Calculated properties

Compound, Space group, System, Method, Remark, Result
AlN, P6₃mc, "P_N at the PSF on the (112̄0) plane, displacement vector 1/2[11̄01], charge state 0", r2SCAN meta-GGA, -, "Q_Bader(P), site nearest the fault plane -2.36 e; nearest-neighbour distance of P at the site closest to the fault plane 2.169 Å; Bader charge of P far from the fault -2.37 e; P nearest-neighbour distance far from the fault plane 2.184 Å; V_rel (far from the fault) 15.4 Å³"
clean InP(110), -, "surface P atom (bonded to 3 In, and to Si of the adsorbate; 0.3 Å below the adsorbate-free surface's top heavy atom) beside the adsorbed product of the step SiMe3(NMe2) → SiMe3* + NMe2*, θ = 0.68 nm⁻²", r²SCAN on r²SCAN+rVV10 geometries, the product may have lower forms, "atoms-in-molecules (AIM) charge on P in the ground state -1.18 e; final-state Bader charge of P, including the core-hole charge -1.10 e"